Calculated properties

Si1 Ta2 Zn1 [No. 47] by MACE-MPA-0 (machine-learned potential) → atomic volume 15.4 Å³ per atom
VPtNi [Imm2] by DFT-PBEsol → formation energy from the elements -0.46 eV atom⁻¹
Cu3 Sn1 [No. 194], (0001) surface, 4.3 Å thick film by vdW-DF-cx → vacuum work function 4.46 eV
Hf1 Pt1 S1 Se3 [No. 6], two-dimensional crystal, layer count 2 by PBE+D3(BJ) → mh* (harmonic average over directions) 0.541 m_0